crystal; symmetry; functional; result
CsSb4O6Br; P6/mmm; r2SCAN+rVV10; "Sb–O nearest-neighbor distance 1.97 Å; Cs–O nearest-neighbor distance 3.36 Å; Sb–Br nearest-neighbor distance 3.86 Å"
Cs3YTh2Te6; C2/m; r2SCAN+rVV10; "Y–Te nearest-neighbor distance 3.12 Å; Th–Te nearest-neighbor distance 3.17 Å; Cs–Te nearest-neighbor distance 3.74 Å"
Rb2LiScBr6; Fm-3m; r2SCAN+rVV10; "Sc–Br nearest-neighbor distance 2.63 Å; Li–Br nearest-neighbor distance 2.68 Å; Rb–Br nearest-neighbor distance 3.75 Å"
MoFeP; P21/m; r2SCAN; "Fe–P nearest-neighbor distance 2.18 Å; Mo–P nearest-neighbor distance 2.38 Å"
La2CoZnBi; P4/mmm; r2SCAN+rVV10; "Co–Zn nearest-neighbor distance 2.34 Å; La–Co nearest-neighbor distance 2.61 Å; La–Bi nearest-neighbor distance 3.50 Å"
ReB2-type manganese diboride; P63/mmc; r2SCAN; "shortest B–B bond length 1.75 Å; Mn–B nearest-neighbor distance 2.09 Å"
FePa2GeO8; Cmmm; r2SCAN+U; "Ge–O nearest-neighbor distance 1.90 Å; Fe–O nearest-neighbor distance 1.95 Å; Pa–O nearest-neighbor distance 2.12 Å"
Ag2PdSn; F-43m; r2SCAN; "shortest Ag–Ag bond length 2.84 Å; Ag–Pd nearest-neighbor distance 2.84 Å; Pd–Sn nearest-neighbor distance 2.84 Å"